First-principles data

With DFT-PBE, we obtain for a two-dimensional structure of WMoS2Se2 (εxx = +3.2%, other strain components zero, x ∥ shortest lattice vector) an average nearest-neighbor distance of 2.461 Å, a height difference Δz between the highest and lowest atoms of 3.344 Å, a shortest S nearest-neighbour distance of 2.414 Å and a distance from S to its farthest first-shell neighbor of 2.441 Å.